First-principles data

Experimentally, Ag0.5Al2.5S4 (alloy, spinel, Fd-3m) has a density of 3.26 g/cm³ (X-ray density). According to r2SCAN+rVV10, the silver aluminum sulfide AgAl5S8 (space group No. 5) has a theoretical density of 2.81 g/cm^3, a formation energy ΔEcp relative to the most competing phases of 29 meV atom⁻¹ and a cohesive energy of the solid of 4.45 eV/atom.

At the VASP (PBEsol with hybrid band edges) level, Ga-doped Si (10^18.8 cm⁻³) grown at 950 °C shows a log₁₀ of the hole density in cm⁻³ of 18.71 and a log10(compensating charge concentration [cm^-3]) of 12.44.

According to r²SCAN, the cesium iridium arsenide CsIr2As2 (space group No. 139) has a volume of 24 Å3/atom.

According to our DFT code (PBEsol), HfO2: monoclinic HfO2 with 2 N added and 1 O removed, in charge state −2, structure ab4dc7 has an E − E_start of 0.11 eV.